r²SCAN run on Li2ScIO6 (R3) finished: formation energy = -1.87 eV per atom
r2SCAN's bands with HSE06's correction to the gap (with spin-orbit coupling) run on RbNaPb2O3 (R32), temperature: 300, carriers: holes, doping: 19 finished: theoretical E_gap with SO coupling = 2.56 eV